Computed values

## H/Si(100)-(2×1) at 1 ML coverage (one H on each dimerized Si), band of the antisymmetric C-H stretch of CH3 bonded to Si (6 modes per cell) at the reacting site after the step Si-H* + SiMe3Cl → Si-SiMe3* + HCl, cell area 1.2 nm²
rev-vdW-DF2 results
remark: not checked against measurements; the product may have lower forms
infrared intensity (per cell, field normal to the surface): 15 km/mol

## amorphous SiO₂ surface with 4.1 OH groups per nm², band of the O-H stretch of weakly hydrogen-bonded OH bonded to Si (one mode per cell) at the reacting site after the step O-H* + SiH2I2 → O-SiH2I* + HI, cell area 1.5 nm²
DFT-PBEsol results
remark: not checked against measurements; one small patch, and a learned potential made the glass; the product may have lower forms
infrared intensity (per cell, field normal to the surface): 29 km/mol

## β-Si₃N₄(0001) (NH₂: 6.0 nm⁻², NH: 6.0 nm⁻²), band of the rock of CH3 bonded to Si (the highest in wavenumber of 4 such; 2 modes per cell) at the reacting site after the step N-H* + SiMe3(NMe2) → N-SiMe2(NMe2)* + CH4, cell area 1.5 nm²
DFT-PBEsol results
remark: not checked against measurements; the product may have lower forms
infrared intensity (per cell, field normal to the surface): 13 km/mol

## hydrogen-terminated Si₀.₅Ge₀.₅(100) (2×1 reconstruction, one hydrogen atom at each end of every dimer), band of the bend of GeH bonded to Ge and two Si (mixed with the bend of GeH bonded to three Si; 2 modes per cell) at the reacting site before the step Si-H* + MoO2Cl2 → Si-MoO2Cl* + HCl, cell area 1.2 nm²
DFT-PBEsol results
remark: not checked against measurements; one random arrangement of the alloy
infrared intensity (per cell, field normal to the surface): 0.0 km/mol

## hydroxylated α-Al2O3(0001), with 15.3 bridging OH per nm², band of the bend of OH bonded to two Al (2 modes per cell) at the reacting site after the step O-H* + SiH2Cl2 → O-SiH2Cl* + HCl, 1.4 nm² cell
r2SCAN+rVV10 results
remark: not checked against measurements; the product may have lower forms; less sure, as it couples to atoms that were held
infrared intensity (per cell, field normal to the surface): 16 km/mol

## bare ruthenium (0001) substrate, band of the up-and-down vibration of H bonded to three Ru (one mode per cell) at the reacting site before the step Et* + H* → C2H6 (earlier: C2H6 dissociates at a bond to H), cell area 1.0 nm²
DFT-PBEsol results
remark: not checked against measurements
infrared intensity (per cell, field normal to the surface): 0.3 km/mol

## germanium (100)-(2×1) surface with one OH group and one hydrogen atom per dimer and the groups lined up on one side of the row, band of the O-H stretch of OH bonded to Ge (the higher in wavenumber of 2 such; one mode per cell) at the reacting site after the step O-H* + HfCl4 → O-HfCl3* + HCl, cell area 1.3 nm²
rev-vdW-DF2 results
remark: not checked against measurements; the product may have lower forms
infrared intensity (per cell, field normal to the surface): 18 km/mol

## HfO₂(1̄11) (monoclinic, hydroxylated, terminal OH 2.3/nm², bridging OH 2.3/nm²), band of the bend of OH bonded to two Hf (the lower in wavenumber of 2 such; one mode per cell) at the reacting site after the step O-H* + O-HfCl3* → (O)2HfCl2* + HCl (earlier: HfCl4 binds at O-H and loses Cl as HCl), cell area 1.3 nm²
DFT-PBEsol results
remark: not checked against measurements; the product may have lower forms
infrared intensity (per cell, field normal to the surface): 15 km/mol

## clean Si0.25Ge0.75(001)-2×1, band of the symmetric Si-H stretch of SiH2 bonded to two Si (one mode per cell) at the reacting site after the step Si2H6(g) → Si2H5* + H* (at the two atoms of one dimer (bare Si and bare Si)), cell area 2.5 nm²
DFT-PBEsol results
remark: not checked against measurements; the product may have lower forms; rough, from few k-points
infrared intensity (per cell, summed over both in-plane directions): 4.6 km/mol